Computed values

compound; symmetry; case; functional; remark; result; observed
TaNbMoSi6; P222_1, no. 17; ordering with P2221 symmetry, 0% of pairs unlike; LAK; doubtful: it includes the strain energy of another functional's geometry; energy relative to the P2 order -7.522 meV/atom; -
Zr3Se2Te4; P3m1; -; PBE+D3(BJ); -; volume 27.1 Å³ per atom; -
anti-Ruddlesden–Popper Ba4As2O; I4/mmm, no. 139; -; DFT-LDA; -; energy of formation -1.76 eV per atom; -
rock-salt CrN; Fm-3m, no. 225; -; DFT (PBE); not the ground state; "density 6.145 g/cm³; mean distance to the nearest neighbour 2.074 Å; lattice constant a 4.148 Å; mean distance from the Cr site to its 6 nearest neighbours 2.074 Å"; density = 6.1 g/cm³ (B1, X-ray density), a = 4.149 Å (face centred cubic)